First-principles data

Crystal	Symmetry	Method	Superconducting temperature by isotropic Eliashberg theory [K]	observed
ReZn	P-6m2	isotropic Eliashberg theory in PBEsol	3.9	-
cubic MoTi	Pm-3m	isotropic Eliashberg theory in PBEsol	21.1	Ti0.5Mo0.5 (alloy, β, Im-3m): superconducting temperature 1.8 K (polycrystal, quenched from 1100 °C, magnetic)
Ni3CdZn2	P4/mmm	isotropic Eliashberg theory in PBEsol	0.0	-
CsCl-type PtSc	-	isotropic Eliashberg theory in PBEsol	2.6	-
tetragonal PtPd₂Ti	I4/mmm	isotropic Eliashberg theory in PBEsol	0.0	-
cubic RuZrScLi	F-43m	isotropic Eliashberg theory in PBEsol	0.4	-
tetragonal TlRuLu₂	P4/mmm	isotropic Eliashberg theory in PBEsol	0.0	-
trigonal Bi₂In₃	P-3m1	isotropic Eliashberg theory in PBEsol	1.9	-
SrIrGe3	I4mm	isotropic Eliashberg theory in PBEsol	0.2	-
OsO2	Pa-3	isotropic Eliashberg theory in PBEsol	0.0	-
tetragonal PdLaSi₃	I4mm	isotropic Eliashberg theory in PBEsol	0.3	superconducting temperature 2.6 K (BaNiSn3 type)
hexagonal ScSe (scandium monoselenide)	P6₃/mmc	isotropic Eliashberg theory in PBEsol	0.0	-
cubic Ga₂PtNa	Fm-3m	isotropic Eliashberg theory in PBEsol	0.6	-
orthorhombic AgLaSi₂	Cmcm	isotropic Eliashberg theory in PBEsol	0.0	-
NaY2Po3	P-3m1	isotropic Eliashberg theory in PBEsol	0.0	-
tetragonal IrYP	I4₁md	isotropic Eliashberg theory in PBEsol	4.6	-
trigonal Zr₆N	P-31m	isotropic Eliashberg theory in PBEsol	7.2	-
Hf2BeZnB	Amm2	isotropic Eliashberg theory in PBEsol	0.0	-
trigonal PdRu₂Hf₃	P-3m1	isotropic Eliashberg theory in r2SCAN	0.8	-
hexagonal Rh₆LiSi₄	P-6m2	isotropic Eliashberg theory in PBEsol	0.0	-
hexagonal Pt₂HfCaAs₂	P6₃/mmc	isotropic Eliashberg theory in r2SCAN	0.7	-
Heusler AlHfCu₂	Fm-3m	isotropic Eliashberg theory in PBEsol	0.0	-
orthorhombic Ga₂Lu	Imma	isotropic Eliashberg theory in PBEsol	0.2	-
tetragonal Pt₃YGe	P4mm	isotropic Eliashberg theory in PBEsol	0.0	-